Computed values

Calculations on CaBiAsO6 [P312] with hybrid DFT (HSE06) yield a calculated bandgap of 3.26 eV.

With hybrid DFT (HSE06), we obtain for ZnAu2Pd2 [#139] a calculated bandgap of 0.00 eV.

Calculations on Zn2CaO3 [#157] with hybrid DFT (HSE06) yield a calculated bandgap of 3.16 eV.

Calculations on ordered Hg0.25Cd0.75Se0.25Te0.75 [#160] with DFT-LDA yield a calculated bandgap of 0.00 eV.

Calculations on L21 AlZnCu2 [#225] with hybrid DFT (HSE06) yield a calculated bandgap of 0.00 eV.

With DD-r²SCANH, we obtain for HfRbCsCl6 [#216] a calculated bandgap of 7.43 eV.

With HISS, we obtain for HgRhF6 [R-3] a calculated bandgap of 3.40 eV.

With DFT (PBEsol), we obtain for Ca4PCl5 [#12] (-1% uniaxial strain along [100]) a calculated bandgap of 1.82 eV.

Calculations on In2Ti6ON [#225] with hybrid DFT (HSE06) yield a calculated bandgap of 0.00 eV.

Calculations on AgHfSc [#11] with hybrid DFT (HSE06) yield a calculated bandgap of 0.00 eV.

Calculations on Co2TaB2 [#139] (-1.5% biaxial strain in the (110) plane) with HSE03 yield a calculated bandgap of 0.00 eV.

With DFT (PBEsol), we obtain for InSc2N3 [#71] a calculated bandgap of 1.07 eV.

Calculations on In3TlH4S4 [#1] with TASK yield a calculated bandgap of 2.18 eV.

With r²SCAN+D3(BJ), we obtain for chalcopyrite InLiTe2 (+2.4% biaxial strain in the (110) plane) a calculated bandgap of 1.80 eV. When unstrained InLiTe2 (tetragonal, I-42d) is measured, the band gap is 1.5 eV (direct).

With revPBE0, we obtain for CrLi2OF5 [#8] a calculated bandgap of 5.06 eV.

With MS-PBEl, we obtain for C54 TiGe2 [#70] (+1% biaxial strain in the (100) plane) a calculated bandgap of 0.00 eV. In experiments on unstrained TiGe2 (Fddd), the band gap is 0 eV (metallic, no gap).

With DD-RSH-CAM, we obtain for Zn4STe3 [Pmm2] a calculated bandgap of 2.20 eV.

Calculations on Cu4SnIn [#216] with MS0 yield a calculated bandgap of 0.00 eV.

With DFT (PBEsol), we obtain for Zn2Pb3S3Te2 [#160] a calculated bandgap of 0.00 eV.

Calculations on ordered Hg0.2Cd0.8Se0.4Te0.6 [#160] with mBEEF yield a calculated bandgap of 0.34 eV.

Calculations on SnGe2N4 [#74] with r²SCANh yield a calculated bandgap of 1.90 eV.

Calculations on Pb2SnIr3 [#155] with hybrid DFT (HSE06) yield a calculated bandgap of 0.00 eV.

Calculations on In2Ga3P2As3 [Imm2] (+1% biaxial strain in the (001) plane) with hybrid DFT (HSE06) yield a calculated bandgap of 1.05 eV.

With WC, we obtain for In2PN [#115] a calculated bandgap of 0.00 eV.